Simulation summary

Formula; Symmetry; Case; Method; Result; experiment
zinc blende ZnO; -; -1.6% uniaxial strain along [110]; HSE06; "computed E_g^dir 2.353 eV; strain energy per atom 1.243 meV atom⁻¹; uniaxial stress (+ tensile, − compressive) -2.094 GPa"; unstrained ZnO (zinc blende, F-43m): band gap = 3.27 eV
TaRh2In; Fm-3m; -; HSE06; "density of states N(E) averaged over approximately E_F ± 0.2 eV 0.754 states/eV per atom; average Fermi velocity 3.148 10⁵ m/s"; -
AuCuF6; R-3; -; SG4; min. optical phonon freq. at Γ (imag. as negative) 67.25 cm^-1; -
Pb3SiGe4; R3m; -; r2SCAN; computed electronic band gap 0.00 eV; -